First-principles data

Si₂₇PC₄ (P1, no. 1), near configuration
functional: GFN1-xTB (tight binding)
electronic density of states near the Fermi level (within about 0.4 eV): 0.237 states/eV per atom

(010)-oriented double perovskite Sr₂LuNbO₆ surface, 5.8 Å thick layer
functional: r²SCAN+D3(BJ)
electron affinity χ: 1.5 eV

(001)-oriented ordered Rb₀.₅Li₀.₅Br surface (Immm, no. 71), 7.7 Å thick layer
functional: HSE06
calculated electronic band gap: 4.9 eV

ordered Sn₀.₂₅Ge₀.₃₁₂₅Si₀.₄₃₇₅ (Cm, no. 8)
functional: r²SCAN+rVV10
electronic density of states near the Fermi level (within about 0.4 eV): 0.053 states/eV per atom

(110)-oriented FePt₂Au surface (P4/mmm, no. 123), 3.9 Å thick layer
functional: r²SCAN+SOC
remark: doubtful: it includes the strain energy of another functional's geometry
γ_surf: 1.8 J/m²

(110)-oriented MnRhTe surface (F-43m, no. 216), 6.4 Å thick layer
functional: r²SCAN+SOC
remark: doubtful: it includes the strain energy of another functional's geometry
γ_surf: 0.9 J/m²

Pd2AuSe3 (P-3m1)
functional: r²SCAN
a-axis length: 7.407 angstrom
cell parameter along the c axis: 5.049 angstrom

(100)-oriented Y₃Ir surface (Pnma, no. 62), 7.2 Å thick layer
functional: r²SCAN+SOC
remark: doubtful: it includes the strain energy of another functional's geometry
γ_surf: 1.3 J/m²